Calculated properties

| Compound | Symmetry | Case | experiment | Theory | Remark | Calculated Eg [eV] |
|---|---|---|---|---|---|---|
| Al3NiRh | #156 | - | - | MS0 | - | 0.0 |
| C8H6S2 | #14 | -1.5% [001] uniaxial strain | - | PBEsol+D3(BJ) | - | 2.7 |
| pyrite-type PtN2 | - | +0.5% [001] uniaxial strain | - | HSE06 | - | 2.6 |
| TiCo2Sn | #123 | - | - | PBEsol | - | 0.0 |
| Fe3MnCo2Ni6 | #6 | - | - | PBEsol | - | 0.0 |
| Ti5Al3 | #140 | keeping the Zr5Al3 lattice | - | r2SCAN | - | 0.0 |
| Sc4TiCd5 | #123 | +0.5% (110) biaxial strain | - | HSE06 | - | 0.0 |
| Zr6In2N | #123 | -0.5% [110] uniaxial strain | - | r2SCAN | - | 0.0 |
| Ta11Cr | #65 | 16 GPa | - | mBEEF | - | 0.0 |
| Cu2ScInS4 | #17 | - | - | sX-LDA | - | 2.2 |
| V2GaS4 | I41/amd | +2% uniaxial strain along [110] | - | HSE06 | doubtful: the run may have ended in a false, metastable or unconverged electronic or spin state | 0.0 |
| LaClAt2 | #160 | - | - | M11 | - | 7.5 |
| Ti2ZrRuN4 | #187 | 6 GPa | - | HSE06 | - | 0.0 |
| Ag2HfSeO6 | #225 | keeping the Ag2HfTeO6 lattice | - | LDA | - | 0.6 |
| CaMgTi4O10 | #38 | - | - | PBEsol | - | 2.7 |
| Nb10Mo | #12 | 8 GPa | - | HSE06 | - | 0.0 |
| Pt3SeS3Te2 | #156 | P3m1-ordered, unlike-pair fraction 67% | - | HSE06+D3(BJ) | - | 0.0 |
| NiPt2 | #65 | - | - | AM05 | - | 0.0 |
| PbZrN2 | #166 | - | - | M08-HX | - | 2.8 |
| In6N5As | P31m | -2.4% uniaxial strain along [11-20] | - | HSE06 | - | 0.3 |
| 1T-PdSe2 | - | +2% [1-100] uniaxial strain | PdSe2 (orthorhombic, Pbca): band gap 0.4 eV (polycrystal, thermal gap, p-type) | WC | - | 0.0 |
| Hf2Cr3Si | P63/mmc | - | - | HSE06 | - | 0.0 |
| C14H24Si2 | #12 | - | - | M05-2X | - | 8.4 |
| Ag12In3Sn | #123 | - | - | TM | - | 0.0 |